Computed values

* RbIn5S8 in C2/m, interstitial In: r2SCAN with HSE06 band edges (remark: further charges may be stable) FWHM at 300 K of the luminescence from hole capture by a centre of charge +1 0.38 eV
* Y$_2$Rh$_3$Sn$_5$ in Cmc2$_1$, neutral Y monovacancy, 4a position, fractional coordinates 0, 0.33, 0.02, yttrium-rich environment: r2SCAN formation energy 3.0 eV
* Sc$_5$Mg$_4$Pd$_2$ in Pbam: r2SCAN formation enthalpy -0.4 eV atom⁻¹
* AlPO$_4$·2H$_2$O in P2$_1$/c, (010) slab, terminated by H over O and OH, from the bulk band edges: r2SCAN CBM depth below vacuum 1.4 eV
* Ba3(CO3)Cl4 in Pnma, (001) surface, ending in Cl over Ba, from the bulk band edges: HSE06 E$_{vac}$ − E$_{VBM}$ 6.8 eV
* AgHg2AlTe4 in I-42m, (001) surface, ending in half a plane of Hg over 2 Te, from the bulk band edges: HSE06 E$_{vac}$ − E$_{VBM}$ 5.3 eV
* Cs2PdH4 in P42/mnm, (101) surface, ending in Cs over 2 H, from the bulk band edges: r2SCAN+rVV10 E$_{vac}$ − E$_{VBM}$ 4.1 eV
* CuMgVO$_4$ in Cmcm, Al dopant on a Mg site: r2SCAN with HSE06 band edges (remark: further charges may be stable) unpaired electron count at charge +1 0.00, unpaired electron count at charge 0 1
* Sn$_3$O$_4$ in P4$_2$/mbc, H interstitial: r2SCAN with HSE06 band edges FWHM at 300 K of the luminescence from hole capture by a centre of charge -1 0.46 eV
* Ba4Hf3O10 in I4/mmm: r2SCAN shortest Hf–O distance 2.08 Å, shortest Ba–O distance 2.66 Å
* Ir$_3$Si in I4/mcm, (101) slab, terminated by Ir over IrSi: r2SCAN surface energy per unit area 2.5 J/m2
* CmPt$_2$ in Fd$\bar{3}$m, (100) slab, terminated by half a plane of Cm over 2 Pt: r2SCAN directionally averaged tensile surface stress 1.2 N/m
* B-Ta$_2$O$_5$, H interstitial: r2SCAN with HSE06 band edges unpaired electron count at charge +1 0.00, unpaired electron count at charge 0 1, unpaired electron count at charge -1 0.00
* Bi$_4$Ti$_3$O$_{12}$ in Pc, native Ti interstitial: r2SCAN with HSE06 band edges (remark: further charges may be stable) unpaired electron count at charge +4 0.00, unpaired electron count at charge +3 1, unpaired electron count at charge +2 0.00
* Si, single vacancy: r2SCAN with HSE06 band edges (remark: In silicon so small a cell misses the pairing of the vacancy's bonds, so +1 comes out stable, which it isn't, and in r2SCAN the levels were 0.4 eV off) 0–0 transition energy for electron capture starting from charge state +1 0.64 eV, lattice relaxation energy for electron capture by the +1 charge state 0.32 eV, mean phonon energy ħω for electron capture at q = +1 28 meV, lower limit on the Huang–Rhys factor for electron capture by a center of charge +1 11.2, classical ΔE$_b$ for nonradiative electron capture at charge +1 0.08 eV, PL band maximum ħω_max for radiative capture of a CBM electron in charge state +1 0.33 eV
* BiMgO(AsO$_4$) in P$\bar{1}$, (010) slab, terminated by O over As, from the bulk band edges: r2SCAN CBM depth below vacuum 4.0 eV
* Pu2TeI2 in R-3m: r2SCAN+rVV10 μ_0M_s 0.76 T, Fermi-level spin polarization 60 %
* HfZrO4 in Pc, Si on Hf's site next to a vacancy of Hf, an ordered alloy: PBE0 (remark: the host may rearrange around Si_Hf–v_Hf(0); v_Hf(0) can rearrange into a lower defect; the host may rearrange around v_Hf(0); v_Hf can rearrange into a lower defect) association energy for (Si$_\text{Hf}$-V$_\text{Hf}$)$^{0}$ formed from Si$_\text{Hf}^{0}$ + V$_\text{Hf}^{0}$ (positive = bound) 1.28 eV
* PdSbSe in P2$_1$3, (210) slab, terminated by 2 Sb over 2 Pd: r2SCAN directionally averaged tensile surface stress 1.1 N/m
* SrZn$_2$As$_2$ in P$\bar{3}$m1, Al dopant on a Zn site, growth conditions giving the lowest defect formation energy: r2SCAN with HSE06 band edges formation energy in the +1 charge state with the Fermi level at the valence band maximum -0.34 eV, formation energy in the 0 charge state with the Fermi level at the valence band maximum 0.80 eV
* C$_8$H$_{14}$N$_2$O$_9$Sr in C2/c, (20$\bar{1}$) slab, terminated by 2 H (out of H$_2$O) over HO$_2$, from the bulk band edges: r2SCAN+rVV10 CBM depth below vacuum 1.6 eV
* double perovskite IrLa2O6Zn (010), terminated by 2 O over La: r2SCAN surface energy per unit area 1.4 J/m2
* Sr$_x$Ba$_{1-x}$WO$_4$ (x = 0.25) in I4$_1$/a, random substitutional alloy: r2SCAN formation enthalpy -2.9 eV atom⁻¹
* TiSn$_7$O$_{16}$ in Immm, F dopant on an O site, 8l Wyckoff site, x = 0, y = 0.19, z = 0.12: r2SCAN with HSE06 band edges (remark: further charges may be stable) zero-phonon energy for hole capture at a centre of charge 0 2.75 eV, relaxation energy E$_{rel}$ (hole capture, initial charge 0) 0.81 eV, mean phonon energy E$_{ph}$ for capture of a hole by the 0 charge state 76 meV, Huang–Rhys factor (lower bound) for hole capture in the 0 charge state 10.6, classical hole capture barrier (q = 0) 1.17 eV, emission peak energy for radiative hole capture in charge state 0 1.95 eV